Computed values

At the r2SCAN+rVV10 level, Cd2SbP2Br in C2/c shows an atomic volume of 26.1 Å³ per atom.
At the DFT-r2SCAN level, Na3BaMgSn in P4/nmm shows a volumetric mass density of 2.57 g/cm^3, a cohesive energy of the solid of 1.99 eV atom⁻¹ and a density of states at the Fermi level of 0.362 per eV per atom.
At the DFT-r2SCAN level, LiSrBr₃ in Cmcm, orthorhombic shows an optical permittivity ε_opt of 3.37.
According to DFT-r2SCAN, MgZnSi₂O₆ in C2/c, monoclinic has a formation enthalpy of -2.75 eV atom⁻¹.
At the DFT-r2SCAN level, Nb6AlTe in Pm-3 shows an intrinsic resistivity at 300 K of 189.0 μΩ·cm.
At the DFT-r2SCAN level, RbYHg₄ in P6/mmm, hexagonal shows an intrinsic resistivity at 300 K of 69.0 μΩ·cm.
At the DFT-r2SCAN level, KVO₃ in Pbcm, orthorhombic shows a net spin moment of 0.00 μ_B/atom.
At the DFT-r2SCAN level, YPd₂Ga in Fm3̄m, cubic shows a net spin moment of 0.00 μ_B/atom.
At the DFT-r2SCAN level, CaNiGa₃Ge in I4mm, tetragonal shows an ω_max(Γ) without LO-TO splitting of 276 cm^-1, a minimum optical vibrational frequency of 57 cm^-1 and a frequency of Ca vibrating in phase with its periodic images of 201 cm^-1.
At the DFT-r2SCAN level, UO₂Cl₂ in Pnma, orthorhombic shows an average LTC at 300 K excluding isotope scattering, from r2SCAN Boltzmann transport calculations of 1.49 W/m-K and a 4-phonon to total scattering rate ratio for heat-carrying modes (phonon BTE, r2SCAN, 300 K) of 24 %.
At the DFT-r2SCAN level, NaOH in P21 shows a highest piezoelectric coupling k² for thickness-longitudinal vibration of 3.2 %, a highest longitudinal piezoelectric stress constant of 0.40 C/m2, a highest e31,f of a substrate-clamped film of 0.46 C/m2, a max. harvester FoM e31,f²/ε of 3.4 GPa and a max. thickness-shear k² of 8.2 %.
At the DFT-r2SCAN level, ThCo₂Si₂ in I4/mmm, tetragonal shows a volumetric mass density of 8.62 g/cm^3, a formation energy ΔE_cp relative to the most competing phases of -110 meV atom⁻¹, a cohesive energy of the solid of 5.69 eV atom⁻¹ and a density of states at the Fermi level of 0.52 per eV per atom.
According to r2SCAN+rVV10, SbBr3 in Cmcm has a formation enthalpy of -0.58 eV atom⁻¹. In the lab, SbBr3 (phase not stated) shows a formation enthalpy of -61 kcal/mol.
According to r2SCAN+rVV10, averaged at 300 K, Cd₉Te₈Cl₂ in C2, monoclinic has an average effective mass of holes of 1.64 m_e.
According to HSE06 with spin-orbit coupling, BaPtPH in P2₁3, cubic has a CBM spin splitting (HSE06) of 31 meV, a HSE06 band-gap energy (SOC included) of 1.15 eV, a HSE06 spin splitting at the valence band maximum of 62 meV, an E_g^dir − E_g (HSE06+SOC) of 0.15 eV and a valence-band-edge valley splitting calculated with HSE06 of 0.000 meV.
According to a fit to the RPA's screening (on r2SCAN's bands), calcite-type MgCO₃ has a range-separation parameter of the model dielectric function of 1.51 Å⁻¹.
According to DFT-r2SCAN, NaZn₄Al in P6̄m2, hexagonal has an atomic volume of 17.1 Å³ per atom.
According to BEEF-vdW, Ti₂W in I4/mmm, tetragonal has an atomic volume of 16.6 Å³ per atom.
According to a learned potential, quasi-harmonic to first order, on a structure that the potential relaxed and DFT didn't, CaTaN₂ in R3̄m, rhombohedral has an average linear thermal expansion coefficient at 300 K (machine-learning potential) of 8.3 ×10⁻⁶ K⁻¹, a mean linear thermal expansion coefficient from 300 to 1000 K predicted by a machine-learning potential of 9.6 ×10⁻⁶ K⁻¹, a thermodynamic Grüneisen parameter at 300 K computed with a machine-learned interatomic potential of 1.93, a thermal pressure coefficient at 300 K from a machine-learning potential of 5.21 MPa/K, a lattice thermal expansion coefficient (1/a)(da/dT) at 300 K with an ML potential of 8.0 ×10⁻⁶ K⁻¹ and a b-axis CTE at 300 K (ML potential) of 8.0 ×10⁻⁶ K⁻¹.
According to DFT-r2SCAN, CaDyAlO₄ in I4mm, tetragonal has a volumetric mass density of 6.26 g/cm^3 and a formation energy ΔE_cp relative to the most competing phases of 18 meV atom⁻¹.
At the DFT-r2SCAN level, LaY in P-6m2 shows a J_s of 0.00 T and a magnitude of the spin polarisation P at the Fermi energy of 0.0 %.
At the DFT-r2SCAN level, Th₂ZnSi₃ in P6̄m2, hexagonal shows an atomic volume of 20.8 Å³ per atom.
According to DFT-r2SCAN, NaAuCd₄As₂ in R3̄m, rhombohedral has an atomic volume of 24.3 Å³ per atom.
According to DFT-r2SCAN, BaS₃ in P4̄2₁m, tetragonal (temperature: 300) has a lattice thermal conductivity along the most conductive direction at 300 K (BTE, r2SCAN) of 1.84 W/m-K, an average LTC at 300 K excluding isotope scattering, from r2SCAN Boltzmann transport calculations of 1.79 W/m-K, a 4-phonon to total scattering rate ratio for heat-carrying modes (phonon BTE, r2SCAN, 300 K) of 8 % and a cutoff MFP giving half of the total lattice thermal conductivity at 300 K by the BTE with the r2SCAN meta-GGA of 31.0 nm.